Simulation summary

[DFT (PBEsol)] cubic Ni₃Al in No. 221, random vacancies on the Ni sublattice, defect concentration 16% on the Ni sublattice, 12.0 per 100 sites overall, FM starting configuration (remark: a cell changed shape, which a film might not allow): minimum Al–Al nearest-neighbor distance = 2.80 angstrom, shortest Al–Ni distance = 2.28 angstrom, minimum Ni–Ni nearest-neighbor distance = 2.33 angstrom
[DFT (PBEsol)] cubic PtAl in No. 198, antisite mixing between the sublattices, long-range order parameter S = 0.00, with 1 fully ordered and 0 fully disordered (remark: the lattice partly rebuilt itself on relaxing; a cell changed shape, which a film might not allow; not fully relaxed): minimum Al–Al nearest-neighbor distance = 2.61 angstrom, shortest Al–Pt distance = 2.34 angstrom, minimum Pt–Pt nearest-neighbor distance = 2.61 angstrom